Simulation summary

Calculations on triclinic Pd2Pt13 (P-1, triclinic) with r²SCAN yield an E_form of -0.01 eV atom⁻¹.
With r²SCAN, we obtain for Hf3Zr6Ti3Fe2Se4 (P31m) (at 6 GPa) an a-axis lattice constant of 7.320 Å, a lattice constant c of 6.822 Å, a crystal density of 8.677 g cm⁻³, an average nearest-neighbor distance ⟨dNN⟩ of 2.638 Å, a minimum first-shell distance around Ti of 2.755 Å and a longest center-to-vertex distance in the Ti coordination polyhedron of 3.431 Å.
With rev-vdW-DF2, we obtain for triclinic WSI4 (P-1, triclinic) a strong-absorption onset (α = 10 μm⁻¹) of 0.847 eV, a R at 589 nm of 39.10 %, a n at 589 nm of 2.759, an extinction coefficient at 589 nm of 1.998, a n at 193 nm of 1.981 and an extinction coefficient at 193 nm of 0.870.
Calculations on trigonal BaIrPbO6 (P312, trigonal) with r²SCAN yield a calculated band gap of 0.00 eV.